Crystal, Symmetry, Case, Method, Remark, Result
Cs2PbO3, Cmcm, hole carriers, r2SCAN+SOC, "The holes are so heavy that they may hop rather than move in bands, which the calculation assumes", thermopower S with 1e+18 carriers/cm³ at 300 K 741 μV K⁻¹; thermopower S with 1e+19 carriers/cm³ at 300 K 543 μV K⁻¹; thermopower S with 1e+20 carriers/cm³ at 300 K 345 μV K⁻¹; thermopower S with 1e+21 carriers/cm³ at 300 K 152 μV K⁻¹
johachidolite CaAlB3O7, -, hole carriers, r2SCAN+SOC, -, thermopower S with 1e+18 carriers/cm³ at 300 K 754 μV K⁻¹; thermopower S with 1e+19 carriers/cm³ at 300 K 555 μV K⁻¹; thermopower S with 1e+20 carriers/cm³ at 300 K 358 μV K⁻¹; thermopower S with 1e+21 carriers/cm³ at 300 K 162 μV K⁻¹
Hg2(H4TeO6)(H6TeO6)·2H2O, P-1, holes, HSE06+SOC, -, thermopower S with 1e+18 carriers/cm³ at 300 K 661 μV K⁻¹; thermopower S with 1e+19 carriers/cm³ at 300 K 463 μV K⁻¹; thermopower S with 1e+20 carriers/cm³ at 300 K 271 μV K⁻¹; thermopower S with 1e+21 carriers/cm³ at 300 K 98 μV K⁻¹
MgSn(PO4)2, C2/m, hole carriers, HSE06+SOC, -, thermopower S with 1e+18 carriers/cm³ at 300 K 683 μV K⁻¹; thermopower S with 1e+19 carriers/cm³ at 300 K 485 μV K⁻¹; thermopower S with 1e+20 carriers/cm³ at 300 K 291 μV K⁻¹; thermopower S with 1e+21 carriers/cm³ at 300 K 116 μV K⁻¹
ordered BaZr0.75Ti0.25O3, P4/mmm, electron transport, r2SCAN+SOC, -, thermopower S with 1e+18 carriers/cm³ at 300 K -476 μV K⁻¹; thermopower S with 1e+19 carriers/cm³ at 300 K -278 μV K⁻¹; thermopower S with 1e+20 carriers/cm³ at 300 K -90 μV K⁻¹
ordered Ga0.5Al0.5N, Pmc21, hole carriers, HSE06+SOC, -, thermopower S with 1e+18 carriers/cm³ at 300 K 628 μV K⁻¹; thermopower S with 1e+19 carriers/cm³ at 300 K 431 μV K⁻¹; thermopower S with 1e+20 carriers/cm³ at 300 K 243 μV K⁻¹; thermopower S with 1e+21 carriers/cm³ at 300 K 99 μV K⁻¹
TaO2 (tantalum(IV) oxide), I41/a, hole carriers, r2SCAN+SOC, "The undoped crystal's own electrons and holes change the coefficient by 10 μV/K or more up to 10¹⁹ per cm³ at 600 K and up to 10²⁰ at 900 K, and the second set's often at heavier doping and lower temperature too. Those values, of which some even have their sign reversed, hang on the gap, and on giving electrons and holes the same relaxation time. r2SCAN usually makes a gap too narrow. HSE06 gives these bands a gap of 1.32 eV; The holes are so heavy that they may hop rather than move in bands, which the calculation assumes", thermopower S with 1e+18 carriers/cm³ at 300 K 688 μV K⁻¹; thermopower S with 1e+19 carriers/cm³ at 300 K 490 μV K⁻¹; thermopower S with 1e+20 carriers/cm³ at 300 K 295 μV K⁻¹; thermopower S with 1e+21 carriers/cm³ at 300 K 136 μV K⁻¹
Ni2In-type strontium difluoride, -, electron transport, r2SCAN+SOC, -, thermopower S with 1e+18 carriers/cm³ at 300 K -413 μV K⁻¹; thermopower S with 1e+19 carriers/cm³ at 300 K -221 μV K⁻¹; thermopower S with 1e+20 carriers/cm³ at 300 K -73 μV K⁻¹
rock-salt lanthanum mononitride, -, electron transport, r2SCAN+SOC, "The undoped crystal's own electrons and holes change the coefficient by 10 μV/K or more up to 10¹⁹ per cm³ at 300 K, up to 10²⁰ at 600 K and up to 10²⁰ at 900 K, and the second set's often at heavier doping and lower temperature too. Those values hang on the gap, and on giving electrons and holes the same relaxation time. r2SCAN usually makes a gap too narrow. HSE06 gives these bands a gap of 0.65 eV", thermopower S with 1e+18 carriers/cm³ at 300 K -181 μV K⁻¹; thermopower S with 1e+19 carriers/cm³ at 300 K -230 μV K⁻¹; thermopower S with 1e+20 carriers/cm³ at 300 K -93 μV K⁻¹; thermopower S with 1e+21 carriers/cm³ at 300 K -27 μV K⁻¹
Ba3MgTa2O9 (barium magnesium tantalum oxide), P-3m1, electron transport, r2SCAN+SOC, -, thermopower S with 1e+18 carriers/cm³ at 300 K -476 μV K⁻¹; thermopower S with 1e+19 carriers/cm³ at 300 K -284 μV K⁻¹; thermopower S with 1e+20 carriers/cm³ at 300 K -130 μV K⁻¹; thermopower S with 1e+21 carriers/cm³ at 300 K -74 μV K⁻¹
Ti2Sn3O10, Cmm2, electrons, r2SCAN+SOC, -, thermopower S with 1e+18 carriers/cm³ at 300 K -542 μV K⁻¹; thermopower S with 1e+19 carriers/cm³ at 300 K -345 μV K⁻¹; thermopower S with 1e+20 carriers/cm³ at 300 K -159 μV K⁻¹; thermopower S with 1e+21 carriers/cm³ at 300 K -39 μV K⁻¹
1T-zirconium(IV) telluride, -, hole carriers, HSE06+SOC, -, thermopower S with 1e+18 carriers/cm³ at 300 K -16 μV K⁻¹; thermopower S with 1e+19 carriers/cm³ at 300 K -16 μV K⁻¹; thermopower S with 1e+20 carriers/cm³ at 300 K -14 μV K⁻¹; thermopower S with 1e+21 carriers/cm³ at 300 K 13 μV K⁻¹